Computed values

With r2SCAN, we obtain for Pb$_{2}$P$_{2}$O$_{7}$ in P$\bar{1}$ a Pb 6s orbital occupancy per atom of 1.9, a mean energy of the filled lead 6s states measured from the valence band edge of -4.83 eV, a Pb 6p orbital occupancy per atom of 0.8, a mean energy of the filled lead 6p states measured from the valence band edge of -3.65 eV, a P 3p orbital occupancy per atom of 1.1 and a mean energy of the filled phosphorus 3p states measured from the valence band edge of -5.33 eV.
With r2SCAN, we obtain for ScRu$_{2}$GaC in Cmcm a Ga 4p orbital occupancy per atom of 2.3, a band center ε_4p − E$_{F}$ of occupied Ga states of -3.07 eV, a C 2p orbital occupancy per atom of 3.0 and a band center ε_2p − E$_{F}$ of occupied C states of -4.86 eV.